{"compound": "As4CdSn2Zn", "space_group": "I-4", "method": "PBEsol+D3(BJ)+U", "computed band gap [eV]": 0.0}
{"compound": "Mo2W3", "space_group": "Fmmm", "system": "(0 1 0) slab, 8.9 Å thick layer", "method": "LDA", "computed band gap [eV]": 0.0}
{"compound": "silver monofluoride (AgF)", "space_group": "P63/mmc", "system": "(10-10) slab, 10.6 Å thick layer", "method": "HSE12", "remark": "doubtful", "computed band gap [eV]": 1.7, "measured": "bulk AgF (rocksalt, Fm-3m): band gap = 2.8 eV (indirect)"}
{"compound": "Au2MoNi", "space_group": "P4mm", "system": "(1 1 0) slab, 7.8 Å thick layer", "method": "HSE06", "computed band gap [eV]": 0.0}